Simulation summary

Compound  Space group  Theory  Result
BaMgAsH  P3m1  PBEsol  hole effective mass (harmonic mean over directions) 0.446 m_e; Voigt–Reuss–Hill shear modulus 28.46 GPa; Hill-averaged Young's modulus 69.21 GPa; second-order elastic constant C11 104.2 GPa; second-order elastic constant C12 40.57 GPa
Sc4La3BiO12  P1  r2SCAN  hole effective mass (harmonic mean over directions) 3.207 m_e; Voigt–Reuss–Hill shear modulus 74.81 GPa; Hill-averaged Young's modulus 189.7 GPa; maximum zone-centre vibrational frequency of the computational cell 693.6 cm-1; mixing enthalpy with respect to Cc ScBiO3 and Cc ScLaO3 7.253 meV/atom; ν (Hill average) 0.268
Li2InGaS4  I-4  optB88-vdW  hole effective mass (harmonic mean over directions) 0.664 m_e
Zn2Cd3In2S8  F222  r2SCAN  hole effective mass (harmonic mean over directions) 0.569 m_e; maximum zone-centre vibrational frequency of the computational cell 327.1 cm-1; mixing enthalpy with respect to I-4m2 Zn5In2S8 and I-4m2 Cd5In2S8 6.959 meV/atom